First-principles data

| formula | case | functional | ground-state Bader charge of Se [e] | change in Se Bader charge relative to the perfect crystal [e] |
|---|---|---|---|---|
| cubic ZnSe | vacant Zn site neighboring an In atom occupying a Zn lattice site, charge -1, atom: Se with 3 Zn at 2.38 to 2.39 Å, 2.3 Å from the defect | DFT-r2SCAN | -0.74 | 0.06 |